| Compound | Space group | Functional | Result |
|---|---|---|---|
| Ag2In3La2 | Cmcm | r²SCAN | Ag-site Vzz -4.40 ×10²¹ V/m²; (Vxx − Vyy)/Vzz at the Ag site 0.21 |
| BiBr6MnTl | P-31c | r²SCAN+U+rVV10 | Mn-site Vzz -0.32 ×10²¹ V/m²; (Vxx − Vyy)/Vzz at the Mn site 0.00; absolute value of eQV_zz/h at the manganese nucleus 2.56 MHz; highest NQR transition frequency for Mn 0.769 MHz; Br-site Vzz -18.6 ×10²¹ V/m²; (Vxx − Vyy)/Vzz at the Br site 0.77 |